Calculated properties

Within DFT (PBEsol), Sb substituting for Pb (next to 13 Li and 1 Pb) in Li7Pb2 (Cmmm) (1 in 8) is found to have an average DOS within approximately ±0.4 eV of the Fermi level of 0.221 states/eV per atom.

A substitutional antimony impurity at the sulfur site (site 1 of 2) in MoSeS (P-3m1) (1/12 substitution) was studied in PBE+rVV10L (remark: doubtful: it includes the strain energy of another functional's geometry), where its ΔE_sub equals 2.29 eV.

Within r2SCAN meta-GGA, AlIn3P4 (Amm2) is found to have a formation energy per atom of -0.45 eV atom⁻¹.

Within DFT (PBEsol), NaLiSb2Se4 (Cm) is found to have a formation energy per atom of -0.62 eV atom⁻¹.

A substitutional germanium impurity at the arsenic site in a sheet of TaAsBr (25% Ge substitution) was studied in r2SCAN meta-GGA (remark: doubtful), where its work function Φ equals 3.61 eV.

Within MEAM (force field), AlN (001) (Fm-3m) (18.2 Å thick) is found to have a surface energy per unit area of 1.58 J/m^2.

ZnCdMg2O4 (P3m1) was studied in DFT (PBEsol) (remark: without LO-TO splitting), where its maximum zone-center phonon frequency (no LO-TO splitting) equals 614 cm-1.

Si6CN7 (Pm) (middle pair) was studied in SevenNet-l3i5 (machine-learned potential), where its energy of the pair relative to the two isolated defects equals -0.201 eV.

The (110) surface of Sn2S3Se (Imm2) (15.7 Å film) was studied in DFT (PBEsol), where its surface energy per unit area equals 0.36 J/m^2.

A substitutional tin impurity at the aluminum site (site 1 of 2) in Al2Hg3S6 (R3) (1/6 substitution) was studied in r2SCAN meta-GGA, where its lattice parameter a equals 7.045 Å, its lattice parameter c equals 19.17 Å, its mean distance between the dopant and its 4 nearest neighbours equals 2.617 Å and its change in average atomic volume equals 1.677 %.

Within DFT-LDA, neutral zinc on the selenium site (next to 1 Mg and 3 Zn) in Zn2MgCd3S4Se2 (P3m1) (simulation box of 36 atoms) (remark: doubtful) is found to have a total spin magnetic moment of the cell of 0.443 μB and a highest spin magnetic moment among all atomic sites of 0.051 μB.

Within mBJ, Ga substituting for C in dolomite CaMgC2O6 (R-3) (1 in 8) is found to have a total spin magnetic moment of the cell of 1 μB and a highest spin magnetic moment among all atomic sites of 0.301 μB.

Within DFT (PBEsol), Al2GaAsSb2 (100) (Imm2) (4.2 Å thick) is found to have an electron affinity (EA) of 3.77 eV.

Within PET-OMAD-S (machine-learned potential), Al3Ga2P5 (I-4m2) is found to have a highest phonon frequency at q = 0 for the cell used in the calculation of 468.8 cm-1.

Within DFT (PBE), neutral arsenic on the phosphorus site in GaIn3PAs3 (R3m) (simulation box of 32 atoms) is found to have a mean outward displacement of first-shell atoms from the defect site of 0.059 Å and a largest displacement of a host atom of 0.063 Å.

Within DFT (PBEsol), a neutral vacancy on the iron sublattice (site 3 of 3) in RuFe7 (P-6m2) (24-atom supercell, Ru-rich conditions) (remark: doubtful) is found to have a formation energy E_f of 2.77 eV.

Within DFT (PBEsol), AlDyO3 (R-3c) is found to have a formation energy per atom of -3.35 eV atom⁻¹. In experiments on AlDyO3 (perovskite, Pnma), the formation enthalpy is -3.72 eV/atom (298 K).

The (100) surface of Ni2Cu5 (C2/m) (12.3 Å film) was studied in r2SCAN meta-GGA, where its surface energy per unit area equals 2.00 J/m^2.

The (001) surface of Ta2WSi6 (C222) (13.1 Å film) was studied in DFT (PBE), where its work function Φ equals 4.07 eV.

A (001) surface slab of HfGe2 (t ≈ 9 Å, outermost Hf atoms replaced with Nb) was studied in DFT-LDA, where its work function Φ equals 4.58 eV.

Within DFT (PBEsol), 4H-Ge (0001) (P6_3/mmc) (6.6-Å-thick slab passivated with hydrogen) is found to have a surface energy referenced to the bulk and molecular H2 of 0.258 J/m^2.

A substitutional antimony impurity at the silicon site (next to 3 Ge and 1 Si) in Ge2Si3 (P-1) (1/18 substitution) was studied in DFT (PBEsol), where its ΔE_sub equals 0.86 eV.

InAlSc2O6 (R3) was studied in DFT (PBE), where its formation energy per atom equals -2.85 eV atom⁻¹.

NbTaN2 (P-6m2) was studied in DFT (PBEsol), where its volume per atom equals 10.4 Å3/atom.

Within DFT (PBEsol), tetragonal chalcocite (Cu2S) is found to have a formation energy per atom of -0.16 eV atom⁻¹. As measured, Cu2S (orthorhombic) has a formation enthalpy of -79.5 kJ/mol, or -0.275 eV/atom (298 K).

Within DFT (PBE), Mo2WO9 (Cmmm) is found to have a K0 of 166 GPa.

The (100) surface of BaSrBi (Imm2) (5.1 Å film) was studied in PET-MAD-S 1.6+D3(BJ) (machine-learned potential), where its surface energy per unit area equals 0.41 J/m^2.

rock-salt ScN was studied in DFT (PBE), where its lattice parameter a equals 4.506 Å. In the lab, it shows a = 4.505 Å (NaCl type).

Al5Ni (001) (P2/m) (19.7 Å thick) was studied in r2SCAN meta-GGA (remark: doubtful: the cells may differ in a second way, such as a distortion that only some of them made, so their differences needn't come from the stated change), where its surface energy per unit area equals 0.89 J/m^2.

The (010) surface of Sr3P4 (Fdd2) (8.6 Å film) was studied in HSE06@PBE, where its valence band maximum below the vacuum level equals 3.52 eV.

rock-salt LiCl (001) (12.7 Å thick) was studied in DFT-LDA, where its electron affinity (EA) equals 1.26 eV.

Within DFT (PBE), NiMgO2 (11-20) (R-3m) (4.5 Å thick) is found to have a mean nearest-neighbour distance of 2.007 Å, a film thickness (nucleus to nucleus) of 2.864 Å and a smallest interatomic separation of 1.956 Å.